an isolated pair of neutral Ba and W atoms, lowest electronic state found, the interaction energy over the bare nuclei's repulsion
functional: scalar-relativistic r2SCAN
remark: not checked against measurements; lacks spin-orbit coupling, which matters here
Coulomb screening function at an internuclear distance of 1.2 Å: 0.00267
Coulomb screening function at an internuclear distance of 1.3 Å: 0.00189
Coulomb screening function at an internuclear distance of 1.4 Å: 0.00133
Coulomb screening function at an internuclear distance of 1.5 Å: 0.000923
Coulomb screening function at an internuclear distance of 1.6 Å: 0.000620
Coulomb screening function at an internuclear distance of 1.8 Å: 0.000251

isolated Y⁰–Ru⁰ atom pair, lowest electronic state found, the interaction energy over the bare nuclei's repulsion
functional: scalar-relativistic r2SCAN
remark: not checked against measurements
Coulomb screening function at an internuclear distance of 1.3 Å: 0.00194
Coulomb screening function at an internuclear distance of 1.4 Å: 0.00113
Coulomb screening function at an internuclear distance of 1.5 Å: 0.000572
Coulomb screening function at an internuclear distance of 1.6 Å: 0.000199
Coulomb screening function at an internuclear distance of 1.8 Å: -0.000187
Coulomb screening function at an internuclear distance of 2 Å: -0.000310

isolated B⁰–Cr⁰ atom pair, lowest electronic state found, the interaction energy over the bare nuclei's repulsion
functional: scalar-relativistic r2SCAN
remark: not checked against measurements
Coulomb screening function at an internuclear distance of 1.4 Å: 0.000908
Coulomb screening function at an internuclear distance of 1.5 Å: 8.52e-05
Coulomb screening function at an internuclear distance of 1.6 Å: -0.000491

isolated V⁰–Ge⁰ atom pair, lowest electronic state found, the interaction energy over the bare nuclei's repulsion
functional: scalar-relativistic r2SCAN
remark: not checked against measurements; r2SCAN's free V atom has a configuration that isn't the lowest in CCSD(T)
Coulomb screening function at an internuclear distance of 1.5 Å: 0.00128
Coulomb screening function at an internuclear distance of 1.6 Å: 0.000739
Coulomb screening function at an internuclear distance of 1.8 Å: 7.77e-05
Coulomb screening function at an internuclear distance of 2 Å: -0.000238
Coulomb screening function at an internuclear distance of 2.2 Å: -0.000379

isolated Ru⁰–Tl⁰ atom pair, lowest electronic state found, the interaction energy over the bare nuclei's repulsion
functional: scalar-relativistic r2SCAN
remark: not checked against measurements; lacks spin-orbit coupling, which matters here
Coulomb screening function at an internuclear distance of 1.1 Å: 0.00400
Coulomb screening function at an internuclear distance of 1.2 Å: 0.00286
Coulomb screening function at an internuclear distance of 1.3 Å: 0.00204
Coulomb screening function at an internuclear distance of 1.4 Å: 0.00144
Coulomb screening function at an internuclear distance of 1.5 Å: 0.00101
Coulomb screening function at an internuclear distance of 1.6 Å: 0.000698

isolated Co⁰–Zn⁰ atom pair, lowest electronic state found, the interaction energy over the bare nuclei's repulsion
functional: scalar-relativistic r2SCAN
remark: not checked against measurements
Coulomb screening function at an internuclear distance of 0.6 Å: 0.0342
Coulomb screening function at an internuclear distance of 0.7 Å: 0.0234
Coulomb screening function at an internuclear distance of 0.8 Å: 0.0163

isolated Cd⁰–Pt⁰ atom pair, lowest electronic state found, the interaction energy over the bare nuclei's repulsion
functional: scalar-relativistic r2SCAN
remark: not checked against measurements; lacks spin-orbit coupling, which matters here
Coulomb screening function at an internuclear distance of 1.8 Å: 0.000230
Coulomb screening function at an internuclear distance of 2 Å: 4.96e-05
Coulomb screening function at an internuclear distance of 2.2 Å: -2.92e-05
Coulomb screening function at an internuclear distance of 2.4 Å: -5.72e-05

isolated Li⁰–Na⁰ atom pair, lowest electronic state found, the interaction energy over the bare nuclei's repulsion
functional: scalar-relativistic r2SCAN
remark: not checked against measurements
Coulomb screening function at an internuclear distance of 2 Å: 0.00133
Coulomb screening function at an internuclear distance of 2.2 Å: -0.000576
Coulomb screening function at an internuclear distance of 2.4 Å: -0.00210

pair of neutral Li atoms in vacuum, lowest electronic state found, the interaction energy over the bare nuclei's repulsion
functional: scalar-relativistic r2SCAN
remark: not checked against measurements
Coulomb screening function at an internuclear distance of 1.2 Å: 0.0362
Coulomb screening function at an internuclear distance of 1.3 Å: 0.0318
Coulomb screening function at an internuclear distance of 1.4 Å: 0.0272
Coulomb screening function at an internuclear distance of 1.5 Å: 0.0220
Coulomb screening function at an internuclear distance of 1.6 Å: 0.0169
Coulomb screening function at an internuclear distance of 1.8 Å: 0.00713

isolated F⁰–Co⁰ atom pair, lowest electronic state found, the interaction energy over the bare nuclei's repulsion
functional: scalar-relativistic r2SCAN
remark: not checked against measurements
Coulomb screening function at an internuclear distance of 0.4 Å: 0.109
Coulomb screening function at an internuclear distance of 0.45 Å: 0.0847
Coulomb screening function at an internuclear distance of 0.5 Å: 0.0663
Coulomb screening function at an internuclear distance of 0.6 Å: 0.0420

isolated Zr⁰–Bi⁰ atom pair, lowest electronic state found, the interaction energy over the bare nuclei's repulsion
functional: scalar-relativistic r2SCAN
remark: not checked against measurements
Coulomb screening function at an internuclear distance of 0.35 Å: 0.0814
Coulomb screening function at an internuclear distance of 0.4 Å: 0.0641
Coulomb screening function at an internuclear distance of 0.45 Å: 0.0505
Coulomb screening function at an internuclear distance of 0.5 Å: 0.0403
Coulomb screening function at an internuclear distance of 0.6 Å: 0.0268
Coulomb screening function at an internuclear distance of 0.7 Å: 0.0184

isolated Y⁰–Tc⁰ atom pair, lowest electronic state found, the interaction energy over the bare nuclei's repulsion
functional: scalar-relativistic r2SCAN
remark: not checked against measurements; r2SCAN's free Tc atom has a configuration that isn't the lowest in CCSD(T)
Coulomb screening function at an internuclear distance of 1 Å: 0.00763
Coulomb screening function at an internuclear distance of 1.1 Å: 0.00507
Coulomb screening function at an internuclear distance of 1.2 Å: 0.00333
Coulomb screening function at an internuclear distance of 1.3 Å: 0.00213
Coulomb screening function at an internuclear distance of 1.4 Å: 0.00130
Coulomb screening function at an internuclear distance of 1.5 Å: 0.000729

pair of neutral Cs atoms in vacuum, lowest electronic state found, the interaction energy over the bare nuclei's repulsion
functional: scalar-relativistic r2SCAN
remark: not checked against measurements
Coulomb screening function at an internuclear distance of 0.35 Å: 0.0855
Coulomb screening function at an internuclear distance of 0.4 Å: 0.0677
Coulomb screening function at an internuclear distance of 0.45 Å: 0.0545
Coulomb screening function at an internuclear distance of 0.5 Å: 0.0441
Coulomb screening function at an internuclear distance of 0.6 Å: 0.0291
Coulomb screening function at an internuclear distance of 0.7 Å: 0.0208

an isolated pair of neutral Na and Mg atoms, lowest electronic state found, the interaction energy over the bare nuclei's repulsion
functional: scalar-relativistic r2SCAN
remark: not checked against measurements
Coulomb screening function at an internuclear distance of 2.4 Å: 0.000708
Coulomb screening function at an internuclear distance of 2.6 Å: 0.000232
Coulomb screening function at an internuclear distance of 2.8 Å: -8.97e-05
Coulomb screening function at an internuclear distance of 3 Å: -0.000291

an isolated pair of neutral Na and Zn atoms, lowest electronic state found, the interaction energy over the bare nuclei's repulsion
functional: scalar-relativistic r2SCAN
remark: not checked against measurements
Coulomb screening function at an internuclear distance of 1 Å: 0.0113
Coulomb screening function at an internuclear distance of 1.1 Å: 0.00788
Coulomb screening function at an internuclear distance of 1.2 Å: 0.00564
Coulomb screening function at an internuclear distance of 1.3 Å: 0.00417
Coulomb screening function at an internuclear distance of 1.4 Å: 0.00316
Coulomb screening function at an internuclear distance of 1.5 Å: 0.00245

isolated Zn⁰–Kr⁰ atom pair, lowest electronic state found, the interaction energy over the bare nuclei's repulsion
functional: scalar-relativistic r2SCAN
remark: not checked against measurements
Coulomb screening function at an internuclear distance of 0.6 Å: 0.0377
Coulomb screening function at an internuclear distance of 0.7 Å: 0.0251
Coulomb screening function at an internuclear distance of 0.8 Å: 0.0163
Coulomb screening function at an internuclear distance of 0.9 Å: 0.0110
Coulomb screening function at an internuclear distance of 1 Å: 0.00769
Coulomb screening function at an internuclear distance of 1.1 Å: 0.00550